1. CaMg5La2 (1 0 0) surface [I4/mmm], d_slab = 5.0 Å: PBEsol (remark: doubtful: the cells may differ in a second way, such as a distortion that only some of them made, so their differences needn't come from the stated change) work function 3.21 eV
2. Sn2HgBi2 (1 0 0) surface [P4/mbm], d_slab = 12.9 Å: PBEsol (remark: doubtful) work function 4.07 eV
3. Sb2Te3, Pb substituting for Sb in a sheet, 12.5% Pb: PBEsol (remark: doubtful) work function 5.02 eV
4. ZrTa5Ru6 (0 0 1) surface [P2/m], d_slab = 20.4 Å: r2SCAN work function 4.67 eV
5. V11Pt (0 0 1) surface [Immm], d_slab = 18.7 Å: r2SCAN work function 4.79 eV
6. MgLaCu2Ga2 (11-20) surface [P-3m1], d_slab = 8.5 Å: BLYP work function 3.10 eV
7. RuRhPtAl3 (0 1 0) surface [Amm2], d_slab = 4.2 Å: HSEsol work function 4.94 eV
8. Sc4PtIn3 (1 1 0) surface [P4/mmm], d_slab = 4.6 Å: r2SCAN work function 3.62 eV
9. BaNi2Ge [R-3m], (11-20) surface, 8.2 Å film: r2SCAN work function 2.85 eV
10. HfPd2In (1 1 0) surface [P4/mmm], d_slab = 7.1 Å: PBEsol work function 4.37 eV
11. BaIr4Si4 (0 0 1) surface [I4/m], d_slab = 6.1 Å: r2SCAN+SOC work function 4.39 eV
12. MnFe2Ge, (110) film, about 8 Å thick, with Co for the outermost Fe: HSE06 (remark: doubtful) work function 4.43 eV
13. Ta7Mo (1 0 0) surface [I4/mmm], d_slab = 11.5 Å: r2SCAN work function 4.80 eV
14. titanium arsenide (0 0 1) surface [P213], d_slab = 12.5 Å: LDA work function 4.55 eV
15. Pt2PdNi3 (11-20) surface [P3m1], d_slab = 8.0 Å: HSE06 (remark: doubtful) work function 4.48 eV
16. TiCoAl2 [R-3m], (11-20) surface, 8.3 Å film: WC work function 3.47 eV
17. NbRh (1 0 1) surface [P4/mmm], d_slab = 11.4 Å: r2SCAN+D3(BJ) (remark: doubtful: the cells may differ in a second way, such as a distortion that only some of them made, so their differences needn't come from the stated change) work function 4.26 eV
18. iridium monoboride (11-20) surface [P-6m2], d_slab = 4.5 Å: HSE06 work function 5.49 eV
19. Nb5SiAs2 (1 0 0) surface [I4/mcm], d_slab = 10.0 Å: r2SCAN work function 4.13 eV
20. La2NiGaSi2 (0 1 0) surface [Imm2], d_slab = 6.3 Å: r2SCAN work function 3.34 eV
21. TaPt2S3Se3 [Cm], sheet, thickness of 2 layers: HSE06+D3(BJ) (remark: doubtful) work function 4.56 eV
22. PtTa2S2Se4, sheet: AM05 work function 5.29 eV
23. LaYAsSb (11-20) surface [R3m], d_slab = 10.8 Å: r2SCAN+SOC work function 3.68 eV
24. Sc2PdAg (1 1 0) surface [P4/mmm], d_slab = 11.7 Å: LDA work function 3.75 eV
25. PtCu2 [P-3m1], (10-10) surface, 4.6 Å film: HSE06 (remark: doubtful) work function 5.04 eV
26. ScAl2Si2 (0001) surface [P-3m1], d_slab = 12.3 Å: LDA work function 4.33 eV
27. Np2Se5 (0 0 1) surface [P42/nmc], d_slab = 10.3 Å: HSE06 work function 4.75 eV
28. Y3ZnGa2 (10-10) surface [P-3m1], d_slab = 4.3 Å: PBEsol work function 3.28 eV
29. LaIrAl3 (1 0 0) surface [I4mm], d_slab = 6.4 Å: MGGAC work function 3.81 eV
30. RuCoNiAl (1 0 0) surface [I-4m2], d_slab = 5.4 Å: PBEsol work function 4.76 eV
31. Pd6CuAl2 (0 0 1) surface [Fmmm], d_slab = 12.1 Å: LDA work function 5.07 eV
32. germanium monoxide, As_O defect in a sheet, with 6.25% arsenic: r2SCAN+SOC work function 5.15 eV